First-principles data

crystal; symmetry; system; method; nearest-neighbor distance averaged over all atoms [Å]; vertical distance between the film's topmost and bottommost nuclei [Å]; minimum nearest-neighbour distance [Å]
InAl3As3Sb; Cm; (010) surface, 10.4 Å film; HSE06; 2.492; 9.114; 2.417